Computed values

[r2SCAN] BaLi₂S₄Si [I4̄2m, no. 121]: highest phonon frequency = 551 cm-1, highest longitudinal phonon frequency at gamma = 551 cm-1, mean phonon frequency = 247 cm-1, Debye temperature of the mean phonon frequency = 474 K, widest phonon gap = 99 cm-1, zero point energy = 45.9 meV/atom
[r2SCAN] intermetallic BaCu₂Ga [R3̄m, no. 166]: highest phonon frequency = 240 cm-1, mean phonon frequency = 121 cm-1, Debye temperature of the mean phonon frequency = 232 K, widest phonon gap = 6 cm-1, zero point energy = 22.5 meV/atom, isochoric specific heat at 298 K = 0.288 J/(g K)
[r2SCAN] ErAu3Al7 [R-3c]: highest phonon frequency = 373 cm-1, mean phonon frequency = 201 cm-1, Debye temperature of the mean phonon frequency = 385 K, widest phonon gap = 21 cm-1, zero point energy = 37.4 meV/atom, isochoric specific heat at 298 K = 0.264 J/(g K)
[r2SCAN] lutetium bismuth oxide (LuBiO₂) [R3̄m, no. 166] (remark: may be too low, without LO-TO splitting): highest phonon frequency = 567 cm-1